rutile TiO2 (P42/mnm), Mo on Ti's site, charge -1, spin 3/2, about D2h symmetry, nucleus: O with 2 Ti at 1.90 to 1.92 Å and 1 Mo at 2.06 Å, 2.06 Å from the atom with the most spin, mean of 4 alike by DFT-HSE06 -> ¹⁷O A-tensor eigenvalue of smallest magnitude 0.67 MHz, intermediate-magnitude principal value of the ¹⁷O hyperfine tensor 1.80 MHz, oxygen-17 hyperfine interaction tensor eigenvalue farthest from zero 4.97 MHz, core-polarisation term of the isotropic ¹⁷O HFCC 0.35 MHz
ordered Hf0.5Zr0.5O2 (Pc), Ta–Si defect pair (TaHf–SiHf), polar orthorhombic phase, Hf and Zr in alternate (001) planes, charge 0, spin 1/2, about C1 symmetry, nucleus: O with 1 Ta at 1.95 Å and 2 Zr at 2.03 to 2.11 Å, 1.95 Å from the atom with the most spin by DFT-HSE06 (remark: this charge is never the stable one) -> ¹⁷O A-tensor eigenvalue of smallest magnitude -0.55 MHz, intermediate-magnitude principal value of the ¹⁷O hyperfine tensor 4.51 MHz, oxygen-17 hyperfine interaction tensor eigenvalue farthest from zero 6.94 MHz, core-polarisation term of the isotropic ¹⁷O HFCC -0.42 MHz
beta-Ga2O3 (C2/m), Fe on Ga's site next to N on O's site, charge +1, spin 5/2, on the Ga site with 6 O at a mean 2.00 Å and the O site with 3 Ga at a mean 1.87 Å, about Cs symmetry, nucleus: O with 3 Ga at 1.87 to 2.09 Å and 1 Fe at 2.01 Å, 2.01 Å from the atom with the most spin by DFT-HSE06 -> ¹⁷O A-tensor eigenvalue of smallest magnitude -7.29 MHz, intermediate-magnitude principal value of the ¹⁷O hyperfine tensor -7.63 MHz, oxygen-17 hyperfine interaction tensor eigenvalue farthest from zero -17.1 MHz, core-polarisation term of the isotropic ¹⁷O HFCC 2.79 MHz
monoclinic HfO2 (P21/c), C on O's site next to Sc on Hf's site, charge +2, spin 1/2, on the O site with 3 Hf at a mean 2.08 Å, about C1 symmetry, nucleus: O with 1 C at 1.37 Å, 1 Hf at 2.17 Å and 1 Sc at 2.24 Å, 1.37 Å from the atom with the most spin by DFT-HSE06 -> ¹⁷O A-tensor eigenvalue of smallest magnitude 6.37 MHz, intermediate-magnitude principal value of the ¹⁷O hyperfine tensor 8.23 MHz, oxygen-17 hyperfine interaction tensor eigenvalue farthest from zero -57.8 MHz, core-polarisation term of the isotropic ¹⁷O HFCC 16.8 MHz
wurtzite ZnO (P63mc), Ag on Zn's site next to N on O's site, charge +1, spin 1/2, about Cs symmetry, nucleus: O with 4 Zn at 1.94 to 1.98 Å, 4.08 Å from the atom with the most spin, mean of 2 alike by DFT-HSE06 (remark: this charge is never the stable one; the ground state is unsure) -> ¹⁷O A-tensor eigenvalue of smallest magnitude 6.97 MHz, intermediate-magnitude principal value of the ¹⁷O hyperfine tensor 7.32 MHz, oxygen-17 hyperfine interaction tensor eigenvalue farthest from zero 14.4 MHz, core-polarisation term of the isotropic ¹⁷O HFCC -1.95 MHz
alpha-Al2O3 (R-3c), Sc at the Al position (ScAl), charge -1, spin 1/2, about C1 symmetry, nucleus: O with 3 Al at 1.81 to 1.95 Å and 1 Sc at 2.19 Å, 2.19 Å from the atom with the most spin, the 2nd highest in isotropic coupling's size of 3 such by DFT-HSE06 -> ¹⁷O A-tensor eigenvalue of smallest magnitude -5.24 MHz, intermediate-magnitude principal value of the ¹⁷O hyperfine tensor -5.64 MHz, oxygen-17 hyperfine interaction tensor eigenvalue farthest from zero -10.5 MHz, core-polarisation term of the isotropic ¹⁷O HFCC 0.56 MHz
α-quartz SiO2, Zr–Zr defect pair (ZrSi–ZrSi), charge +1, spin 1/2, about C1 symmetry, nucleus: O with 1 Si at 1.62 Å and 1 Zr at 1.90 Å, 2.51 Å from the atom with the most spin by DFT-HSE06 -> ¹⁷O A-tensor eigenvalue of smallest magnitude 0.97 MHz, intermediate-magnitude principal value of the ¹⁷O hyperfine tensor 1.38 MHz, oxygen-17 hyperfine interaction tensor eigenvalue farthest from zero -22.5 MHz, core-polarisation term of the isotropic ¹⁷O HFCC 6.34 MHz
hafnon (HfSiO4), Sc at the Hf position (ScHf), charge 0, spin 1/2, about C1 symmetry, nucleus: O with 1 Si at 1.59 Å, 1 Hf at 2.16 Å and 1 Sc at 2.31 Å, 2.52 Å from the atom with the most spin by DFT-HSE06 (remark: a lower, rearranged state exists) -> ¹⁷O A-tensor eigenvalue of smallest magnitude 4.25 MHz, intermediate-magnitude principal value of the ¹⁷O hyperfine tensor 4.43 MHz, oxygen-17 hyperfine interaction tensor eigenvalue farthest from zero -27.3 MHz, core-polarisation term of the isotropic ¹⁷O HFCC 8.65 MHz
monoclinic ZrO2 (P21/c), vanadium at the Zr position, charge +2, spin 1/2, about C1 symmetry, nucleus: O with 1 V at 1.71 Å and 2 Zr at 2.28 to 2.45 Å, 2.6 Å from the atom with the most spin by DFT-HSE06 (remark: a lower, rearranged state exists) -> ¹⁷O A-tensor eigenvalue of smallest magnitude -0.17 MHz, intermediate-magnitude principal value of the ¹⁷O hyperfine tensor -0.78 MHz, oxygen-17 hyperfine interaction tensor eigenvalue farthest from zero -13.3 MHz, core-polarisation term of the isotropic ¹⁷O HFCC 3.50 MHz